{"formula": "Ba₂RuIrO₆", "sg": "R-3m, no. 166", "xc": "r²SCAN shifted to the HSE06 gap", "ordinary refractive index at 589 nm": 0.95, "refractive index at 589 nm for light polarized along c": 2.06}